Computed values

- Si1 Ti1 Zr1, (001)-oriented film, slab thickness of about 7 Å, indexed in the ordered cell, Zr atoms nearest the surface replaced with Nb: WC density of states within about 0.2 eV of the Fermi level 0.947 states/eV per atom